Calculated properties

- Sr4Hf0.286Ti2.714O10 (I4/mmm), random alloy: DFT-r2SCAN ⟨dNN(Hf–O)⟩ 2.04 Å, ⟨dNN(Ti–O)⟩ 1.96 Å
- (010)-oriented ZnAlON surface (Pmc21), terminated by O over Al: DFT-r2SCAN surface energy 1.85 J m-2
- Ni2AlO4 (Fd-3m): DFT-r2SCAN formation energy from the elements -1.86 eV/atom
- (100)-oriented MnFe3B4 surface (Pm), terminated by MnB over FeB: DFT-r2SCAN vacuum work function 4.40 eV